{"formula": "matlockite-type SrFI", "xc": "SevenNet-0+D3(BJ) (machine-learned potential)", "softest optical mode frequency at q = 0 (negative if unstable) [cm-1]": 54.93}
{"formula": "CoNiAl2", "sg": "I4/mmm", "xc": "EAM (force field)", "softest optical mode frequency at q = 0 (negative if unstable) [cm-1]": 166.7}
{"formula": "LiInTe2", "sg": "P3m1", "xc": "PBE", "softest optical mode frequency at q = 0 (negative if unstable) [cm-1]": 27.14}
{"formula": "W2MoSi6", "sg": "Fmmm", "xc": "PBE", "softest optical mode frequency at q = 0 (negative if unstable) [cm-1]": 135.7}
{"formula": "ScAlSe3 (scandium aluminum selenide)", "sg": "P3m1", "xc": "LDA", "softest optical mode frequency at q = 0 (negative if unstable) [cm-1]": 43.43}
{"formula": "PtNiGeSi", "sg": "P21/m", "xc": "PET-OMat-S (machine-learned potential)", "softest optical mode frequency at q = 0 (negative if unstable) [cm-1]": 81.12}
{"formula": "La2GaAl2As (lanthanum gallium aluminum arsenide)", "sg": "Imm2", "xc": "MACE-MPA-0 (machine-learned potential)", "softest optical mode frequency at q = 0 (negative if unstable) [cm-1]": 55.02}
{"formula": "ScSb3Se2Te4", "sg": "Pm", "xc": "PET-MAD-S 1.6+D3(BJ) (machine-learned potential)", "softest optical mode frequency at q = 0 (negative if unstable) [cm-1]": 39.80}